crystal & method & remark & shortest Ni-Ni distance [Å] & shortest Ni-Si distance [Å] & shortest Si-Si distance [Å] \\
\hline
Σ29 (520)[001] symmetric tilt grain boundary in fluorite NiSi2 & r2SCAN & a lower structure may exist & 2.44 & 2.19 & 2.38 \\